Simulation summary

MnAl6 (Cmcm), Pt substituting for Mn, 1 in 6 by r2SCAN -> lattice constant a 7.462 Å, lattice constant b 6.440 Å, lattice constant c 8.787 Å, mean distance from the doped site to its 10 nearest neighbours 2.623 Å, change in volume per atom 0.906 %